Calculated properties

1. Ti3Rh2Pd in P4/mmm: r2SCAN+SOC electronic density of states near the Fermi level (within about 0.2 eV) 1.249 states/eV per atom
2. PdAu4Ag3, slab model of the (100) surface, ~10 Å slab cut parallel to {110} of the tetragonal parent structure, with Li occupying the outermost Ag sites: GGA-PBEsol electronic density of states near the Fermi level (within about 0.2 eV) 0.304 states/eV per atom
3. Hf2IrPd(001) surface in Cmcm, 8.6 Å thick film: HSE electronic density of states near the Fermi level (within about 0.2 eV) 0.545 states/eV per atom
4. TiTa4Mo5 in P4/mmm, (101) surface, 9.4 Å film: HSE (remark: doubtful) electronic density of states near the Fermi level (within about 0.2 eV) 0.645 states/eV per atom
5. Mg6MnGa2, (10-10) film, about 14 Å thick (on the ordered crystal's own axes), with In for the outermost Ga: HSE12s electronic density of states near the Fermi level (within about 0.2 eV) 0.384 states/eV per atom, electron spin polarization in an energy window around E_F 1.44 %, largest atomic spin magnetic moment 4.526 Bohr magnetons
6. Ca2LaIr(100) surface in Pnma, 7.5 Å thick film: HSEsol electronic density of states near the Fermi level (within about 0.2 eV) 0.684 states/eV per atom
7. Ti4SnC2P(11-20) surface in P-6m2, 7.9 Å thick film: r²SCAN electronic density of states near the Fermi level (within about 0.2 eV) 0.435 states/eV per atom
8. Ti2Cu3Al(010) surface in Cmmm, 6.3 Å thick film: r²SCAN electronic density of states near the Fermi level (within about 0.2 eV) 0.724 states/eV per atom, electron spin polarization in an energy window around E_F 14.32 %, largest atomic spin magnetic moment 0.593 Bohr magnetons
9. Sr2PtZn in P21/m, (100) surface, 11.5 Å film: HSE (remark: doubtful) electronic density of states near the Fermi level (within about 0.2 eV) 0.379 states/eV per atom
10. AuAg5 in P4/mmm, (110) surface, 6.1 Å film: r2SCAN+SOC electronic density of states near the Fermi level (within about 0.2 eV) 0.302 states/eV per atom
11. Sr2MgAu, slab model of the (110) surface, roughly 8 angstroms thick, using the ordered phase's crystallographic axes, outermost gold atoms replaced by platinum: HSE (remark: doubtful) electronic density of states near the Fermi level (within about 0.2 eV) 0.598 states/eV per atom
12. Zr2GaN(11-20) surface in R3m, 6.4 Å thick film: HISS electronic density of states near the Fermi level (within about 0.2 eV) 0.528 states/eV per atom
13. Co2PtAl3, (110) film, about 8 Å thick (on the ordered crystal's own axes), with Si for the outermost Al: r²SCAN electronic density of states near the Fermi level (within about 0.2 eV) 0.309 states/eV per atom, electron spin polarization in an energy window around E_F 6.63 %, largest atomic spin magnetic moment 1.283 Bohr magnetons
14. MgRuNiAl(110) surface in F-43m, 8.4 Å thick film: MVS (remark: doubtful) electronic density of states near the Fermi level (within about 0.2 eV) 0.728 states/eV per atom
15. HfZrMoIr(110) surface in F-43m, 11.5 Å thick film: HSE electronic density of states near the Fermi level (within about 0.2 eV) 0.650 states/eV per atom
16. nickel monosilicide(001) surface in Pmmn, 9.4 Å thick film: r²SCAN electronic density of states near the Fermi level (within about 0.2 eV) 0.397 states/eV per atom
17. ScZrRuCo in F-43m, (110) surface, 4.5 Å film: HSE electronic density of states near the Fermi level (within about 0.2 eV) 0.536 states/eV per atom
18. LaRuCoB2(100) surface in I-4m2, 11.3 Å thick film: HSE electronic density of states near the Fermi level (within about 0.2 eV) 0.336 states/eV per atom
19. HfIr8 in I4/mmm: TASK electronic density of states near the Fermi level (within about 0.2 eV) 1.054 states/eV per atom
20. rutile molybdenum dioxide(101) surface in P42/mnm, 10.4 Å thick film: r²SCAN electronic density of states near the Fermi level (within about 0.2 eV) 0.188 states/eV per atom, electron spin polarization in an energy window around E_F 100 %
21. Ba3Au(110) surface in Cmcm, 8.4 Å thick film: r²SCAN electronic density of states near the Fermi level (within about 0.2 eV) 1.328 states/eV per atom
22. Pt2Ag3, slab model of the (110) surface, ~9 Å thick ({210} of the parent cubic lattice), outermost Ag replaced by Li: r²SCAN electronic density of states near the Fermi level (within about 0.2 eV) 0.544 states/eV per atom
23. Mg8Bi(100) surface in I4/mmm, 4.9 Å thick film: MS-PBEl (remark: doubtful) electronic density of states near the Fermi level (within about 0.2 eV) 0.650 states/eV per atom
24. Cs2CrF6, slab model of the (110) surface, ~13 Å thick, outermost F replaced by Br: HSE electronic density of states near the Fermi level (within about 0.2 eV) 0.066 states/eV per atom, electron spin polarization in an energy window around E_F 39.70 %, largest atomic spin magnetic moment 2.444 Bohr magnetons
25. MgHf2Ni2 in P4/mbm: HSE electronic density of states near the Fermi level (within about 0.2 eV) 0.488 states/eV per atom
26. Ca2MgCu4(101) surface in I4/mcm, 6.0 Å thick film: GGA-PBEsol (remark: doubtful) electronic density of states near the Fermi level (within about 0.2 eV) 0.405 states/eV per atom
27. FeCo3Ge(001) surface in Cmcm, 7.9 Å thick film: r²SCAN electronic density of states near the Fermi level (within about 0.2 eV) 0.568 states/eV per atom, electron spin polarization in an energy window around E_F -32.10 %, largest atomic spin magnetic moment 3.204 Bohr magnetons
28. SrRhZnIn in R3m: r²SCAN electronic density of states near the Fermi level (within about 0.2 eV) 0.657 states/eV per atom, mean carrier speed at the Fermi energy 3.583 10⁵ m/s
29. Au in Im-3m, (311) surface, 12.2 Å film: r²SCAN electronic density of states near the Fermi level (within about 0.2 eV) 0.265 states/eV per atom
30. BaTiRhP2(100) surface in I-4m2, 5.9 Å thick film: BEEF-vdW electronic density of states near the Fermi level (within about 0.2 eV) 0.773 states/eV per atom
31. Cu4Zn5 in I4/mmm: GGA-PBEsol electronic density of states near the Fermi level (within about 0.2 eV) 0.212 states/eV per atom
32. GdAu2Si2 in I4/mmm: PBEsol+SOC electronic density of states near the Fermi level (within about 0.2 eV) 0.416 states/eV per atom, largest atomic spin magnetic moment 6.698 Bohr magnetons, largest absolute orbital contribution to an atom's magnetic moment 0.107 Bohr magnetons